At the r2SCAN+rVV10 level, La2PdPtGa4Al8 (I4/mmm) (remark: doubtful: it includes the strain energy of another functional's geometry) shows an energy of mixing from LaPdGa2Al4 and LaPtGa2Al4 in the P4/mmm structure of 1.565 meV/atom.